Computed values

near-interface Al_Ga plus H in an a-HfO2/a-InGa3Zn2O8 stack, 1.1 angstroms inside the InGa3Zn2O8 (amorphous) from interface 1; HSE06 (remark: one site in one model; shallow levels aren't counted); charge state stable throughout the band gap of amorphous InGa3Zn2O8: 1 e